DFT results

crystal; method; V/N [Å³/atom]
double perovskite La2ZnPtO6; r2SCAN; 12.6